Ta7V [Pmmm]
functional: PBEsol+DMFT
largest lasting magnetic moment of any d shell in the paramagnetic regime: 0.610 Bohr magnetons
maximum instantaneous local moment of a d shell: 1.952 Bohr magnetons
m*/m_band: 1.128